Calculated properties

Q: What does r2SCAN+U give for CoCuO2 [R-3m]?
A: The volume is 9.8 Å³ per atom.

Q: What does r2SCAN+rVV10 give for MnSc2HfSe6 [P-3m1]?
A: The theoretical least direct gap is 1.06 eV.

Task: estimate the r²SCAN result for Mn2V2C3 [R-3m].
Answer: shear modulus 104 GPa and Young's modulus 270 GPa

Q: What does PBEsol+DMFT at 600 K with a fixed double counting give for Fe11Nb6Zr2 [P-6m2] (double counting: fixed, bands: pbesol, kelvin: 600)?
A: The magnetic ions' share of the states at the poorer edge of the gap by DMFT, taken as 0 if there is no gap or a wide band sets it is 0.00 %.

Task: estimate the r²SCAN result for Hf2Ca3O7 [Cmc2_1].
Answer: density 6.13 g/cm³, energy above competing phases 20 meV/atom and cohesive energy 6.80 eV/atom

Task: estimate the r2SCAN+DMFT at 600 K with a fixed double counting, paramagnetic result for SnNi9 [P4/mmm] (double counting: fixed, bands: r2scan, kelvin: 600).
Answer: paramagnet's gap by DMFT 0.0 eV, paramagnet's largest lasting local moment along one axis by DMFT 0.29 μB and largest instantaneous local moment along one axis by DMFT 1.03 μB

Q: What does r2SCAN+rVV10 give for ReHgO3 [P2_1/m]?
A: The volume is 17.6 Å³ per atom.

Q: What does r2SCAN+rVV10 give for perovskite lanthanum tantalum oxynitride [Imma]?
A: The net moment is 0.00 μB per atom.

Q: What does r²SCAN give for Zn2Ag2SiO5 [P-1]?
A: The density is 5.41 g/cm³, the energy above competing phases is 28 meV/atom and the cohesive energy is 4.36 eV/atom.

Task: estimate the r2SCAN0 result for BeLi2Cl4 [P-42c].
Answer: theoretical least direct gap 8.62 eV and density 1.43 g/cm³

Q: What does r²SCAN give for Ga3Cr6CN2 [Cmcm]?
A: The energy of formation is -0.34 eV per atom.

Q: What does r2SCAN+rVV10 give for NbP2Se7 [Cccm]?
A: The theoretical least direct gap is 0.90 eV.

Task: estimate the the RPA on the volume (on r2SCAN's orbitals) result for CrV2H6 [Immm].
Answer: volume by the RPA 6.34 Å³ per atom

Q: What does r²SCAN give for SnRh4Te3 [P6_3/mmc]?
A: The volume is 19.7 Å³ per atom.

Task: estimate the r2SCAN+U result for ZnCo2O4 (zinc cobaltite) [Imma] (without spin polarization).
Answer: volume 9.4 Å³ per atom

Q: What does r2SCAN+rVV10 give for the (41-50) facet of In13P11S3 [P3] (remark: may be polar)?
A: The surface energy is 0.79 J/m².

Q: What does HSE give for ilmenite-type magnesium metastannate [R-3]?
A: The theoretical band gap is 4.60 eV.
In experiments on MgSnO3 (phase not stated), the optical gap is 3.38 eV (film, direct allowed, spray-deposited from 1:1 Mg:Sn solution, annealed at 500 C, Tauc plot).

Q: What does r2SCAN+U give for Ca2TiVO6 [P21/c]?
A: The shear modulus is 105 GPa and the Young's modulus is 264 GPa.

Q: What does r2SCAN+rVV10 give for Ga2GeSb [R3m] (no spin)?
A: The theoretical band gap is 0.00 eV.

Task: estimate the DFT-LDA result for marshite (copper iodide) (compare: mixture).
Answer: theoretical band gap in LDA 1.22 eV
Experiment gives CuI (F-43m) a band gap of 2.95 eV (298 K).

Task: estimate the r²SCAN result for Mg6As [P4/mmm].
Answer: volume 23.6 Å³ per atom

Q: What does r2SCAN+rVV10 give for TaAg2XeF11 [P1]?
A: The volume is 15.0 Å³ per atom.

Task: estimate the r2SCAN+U result for Ti9Fe21O40 [P1].
Answer: largest atomic moment 3.95 μB, magnetisation 1.14 T and lead of parallel spins over the best other order -27 meV per magnetic atom

Q: What does r²SCAN give for RuHfZnO6 [P321]?
A: The density is 7.25 g/cm³, the energy above competing phases is 96 meV/atom, the cohesive energy is 5.42 eV/atom and the states at Fermi level is 0.36 per eV per atom.

Task: estimate the r2SCAN+rVV10 result for BeZn2Se3 [P3_1].
Answer: density 5.08 g/cm³, energy above competing phases 12 meV/atom and cohesive energy 3.40 eV/atom

Task: estimate the r²SCAN result for ZrGe2 (zirconium digermanide) [Cmcm].
Answer: net moment 0.00 μB per atom

Task: estimate the r2SCAN+rVV10 result for SnIn2O4 [P2_1/c].
Answer: density 6.56 g/cm³, energy above competing phases 43 meV/atom and cohesive energy 4.62 eV/atom

Q: What does HSE give for Sn3GaS7 [R-3]?
A: The theoretical least direct gap is 1.15 eV.

Q: What does r2SCAN+U give for NiTl2GeO4 [P-1]?
A: The net moment is 0.00 μB per atom.

Task: estimate the r2SCAN+rVV10 result for Bi2NiSiS6 [Pnma].
Answer: theoretical band gap 1.00 eV

Q: What does HSE give for ThTe2 (thorium ditelluride) [Pnma]?
A: The theoretical band gap is 0.52 eV.

Task: estimate the r2SCAN+rVV10 result for Bi3O4 [P1].
Answer: density 9.14 g/cm³, energy above competing phases 43 meV/atom, cohesive energy 3.96 eV/atom and states at Fermi level 0.03 per eV per atom